Calculated properties

orthorhombic Ti3Fe5RuSi3 (titanium iron ruthenium silicide) [Imm2, #44]; DFT-PBEsol (remark: doubtful: the gap is so narrow that the bands may be inverted); electron band mass 1.56 m₀
trigonal Be3ZnCd2Se3Te3 [P31m, #157]; TASK; electron band mass 0.21 m₀
monoclinic Bi2Sb4Se3Te6 [Cm, #8], two-dimensional crystal, 2L; r2SCAN+D3(BJ); electron band mass 0.10 m₀
zircon-type scandium arsenate; LDA+U; electron band mass 0.54 m₀
AgAsO3 [C2/m]; HISS; electron band mass 0.33 m₀
tetragonal ordered In0.2Al0.8Sb [I-4m2, #119]; revTPSS; electron band mass 0.29 m₀
triclinic RaI3Br [P1, #1]; DFT-PBEsol; electron band mass 1.04 m₀
monoclinic ordered Mg0.25Zn0.75S0.5Te0.25Se0.25 [Pm, #6]; DFT-PBEsol; electron band mass 0.15 m₀
SnPtS2Se2 [C2/m]; r2SCAN+D3(BJ); electron band mass 0.77 m₀
Mg2AlIn3Te8 [C2]; DFT-HSE06; electron band mass 0.18 m₀
monoclinic HfH2Se2 [C2/m, #12]; DFT-r2SCAN (remark: doubtful); electron band mass 0.53 m₀
tetragonal SrTe3 (strontium telluride) [P-421m, #113]; DFT (LDA); electron band mass 0.18 m₀
tetragonal Zr3Ni4As2Sb2 [I-42m, #121]; GAM; electron band mass 0.40 m₀
rhombohedral CaTlSCl [R3m, #160], two-dimensional crystal, 1 ML; DFT (LDA); electron band mass 0.96 m₀
rhombohedral MgY2GeO6 [R-3, #148]; DFT-PBEsol; electron band mass 0.52 m₀
monoclinic K4InBr2Cl3 [C2/m, #12]; r2SCAN+D3(BJ) (remark: doubtful); electron band mass 0.69 m₀
Mo2SeTe3 [Cm]; DFT (LDA); electron band mass 0.58 m₀
monoclinic ordered Al0.5Ga1.5TiO5 [Cm, #8]; DFT-r2SCAN; electron band mass 1.81 m₀
trigonal SrCu2Se2 (strontium copper selenide) [P-3m1, #164]; DFT-HSE06; electron band mass 0.15 m₀
monoclinic Ca2ZrSnN4 (calcium zirconium tin nitride) [P2/m, #10]; DFT-r2SCAN; electron band mass 0.42 m₀
triclinic Cs2SnPbSe6 (cesium tin lead selenide) [P1, #1]; MGGAC (remark: doubtful); electron band mass 0.67 m₀
monoclinic WMo2S6 (tungsten molybdenum sulfide) [Cm, #8], two-dimensional crystal, 4L; r2SCAN+D3(BJ)+SOC; electron band mass 0.39 m₀
triclinic zinc pyroarsenate [P-1, #2]; DFT-r2SCAN; electron band mass 0.32 m₀
AlIn2GaP3Sb [Pm]; vdW-DF3-opt1; electron band mass 0.07 m₀